First-principles data

When a single Y adatom on Ir(111) is calculated with r²SCAN+rVV10, the d(ad–Ir), shortest, most stable site is 2.67 Å, the elevation above the unadsorbed surface's outermost atom at the energetically lowest site is 2.15 Å, the q_Bader at the most stable adsorption site is 1.59 e, the absolute Hirshfeld spin moment of the adatom at its most stable site is 0.00 μ_B and the ΔE_hcp-fcc is -0.176 eV.